DFT-r2SCAN run on interstitial H in amorphous In-Ga oxide (In:Ga = 1:2), charge -1, with H bonded to Ga at 1.52 Å, and 2.30 Å from the nearest O (remark: a learned potential made the glass; this method's wavenumbers just missed their lab check) finished: highest H vibrational frequency in the harmonic approximation = 2152 cm-1, QTAIM charge of H = -0.37 e
vdW-DF2 run on ZrCl4 on Ru(0001) with one hcp-hollow O per four surface Ru atoms in a (2×2) arrangement, intact molecule, surface coverage 0.99 nm^-2 finished: closest bonding distance of adsorbate Zr to surface O = 2.12 Å
PBE0-D3(BJ)//ωB97X-D3(BJ) run on gas-phase dissociation WCl5(OMe2) → WCl5 + Me2O (remark: not checked against measurements) finished: 0 K bond dissociation energy = 0.76 eV
harmonic transition-state theory on r²SCAN+rVV10//rev-vdW-DF2 run on the reaction CCHCHC* → CHCHC* + C* on Si-terminated C49-TiSi2(021) (axes a < c < b) (remark: the same calculation in rev-vdW-DF2 missed its lab check on barriers) finished: log₁₀ of the forward rate constant k_f (s⁻¹) at 200 °C = -2.2, log₁₀ of the forward rate constant k_f (s⁻¹) at 300 °C = 0.5, log₁₀ of the forward rate constant k_f (s⁻¹) at 400 °C = 2.4, 300 °C reverse rate constant per site at unit coverages, log10(k/s⁻¹) = -3.7
rev-vdW-DF2 run on interstitial hydrogen impurity just beneath the (111) face of iridium, 9 H* per cell, areal density 15.5 nm⁻², weakest-binding one moved to its minimum-energy site 2.15–4.3 Å under the surface, other H* staying adsorbed finished: height of H relative to the top atomic plane of the clean surface = -3.37 Å, distance from the hydrogen atom to its nearest iridium neighbor = 1.90 Å, minimum separation between this H and the remaining H adatoms = 4.66 Å, AIM atomic charge q_H = 0.00 e
DFT (LDA) run on Al0.67Sc0.33N, layered hexagonal, buckling suppressed by constraint, La dopant on 8.33% of cation sites, lattice-matched in plane to wurtzite (0001), biaxially strained by 0%, one SQS supercell (Al28Sc16La4N48) (remark: not checked against measurements) finished: a-axis lattice constant = 3.308 Å, c-axis lattice constant = 4.573 Å
PBEsol on HSE06 geometries run on anatase titanium dioxide, Fe_{Ti}, charge +1, spin 3/2, about D2d symmetry, nucleus: Ti with 6 O at 1.91 to 2.01 Å, 3.8 Å from the atom with the most spin, mean of 4 alike (remark: not checked against measurements; a lower, rearranged state exists) finished: ⁴⁷Ti QCC = 15.8 MHz
transition-state theory on r²SCAN+rVV10 run on bare Si0.5Ge0.5(100), with buckled dimers (p(2×2)), reaction SiH3Cl → SiH3* + Cl*, 1.22 nm² cell, gas at 10 Pa (remark: this method missed its lab check on sticking probabilities; a lower path may exist; no saddle was found; one random arrangement of the alloy) finished: log10(forward TOF / s⁻¹) at 250 °C, without the back reaction = 4.5
HSE06 on r²SCAN geometries run on amorphous InGaZnO4 of low density (4.75 g/cm³), Zn atom (bonded to 4 O; 3.51 Å from the defect) at interstitial H (charge -1; as H on metal; nearest metals In at 1.8 Å, Ga at 2.7 Å, Zn at 2.8 Å, Ga at 3.1 Å and In at 3.3 Å) (remark: such values missed their lab check; a learned potential made the glass; usually not the lowest form at this charge; the sign means little, as η is near 1) finished: C_Q(⁶⁷Zn) = 30.6 MHz
PBE0-D3(BJ)//ωB97X-D3(BJ) run on gaseous Fe(CO)3, name: tricarbonyliron (remark: not checked against measurements; a ground state's spin is unsure) finished: adiabatic electron affinity (AEA) = 1.58 eV, vertical detachment energy of the anion = 2.21 eV
r²SCAN+rVV10 run on polar orthorhombic (Pca21) Hf0.5Zr0.5O2 with Mg on 6.25% of the cation sites and compensating vacancies on 3.12% of the O sites, stress-free, one quasi-random Hf15Zr15Mg2O62 cell (remark: not checked against measurements) finished: isotropic aggregate bulk modulus, (K_V + K_R)/2 = 210 GPa, VRH shear modulus = 99 GPa
optB88-vdW//rev-vdW-DF2 run on H2O adsorbed on Si-terminated Mo5Si3(110) (remark: the same calculation in rev-vdW-DF2 missed its lab check) finished: energy of adsorption (negative = exothermic) = -0.47 eV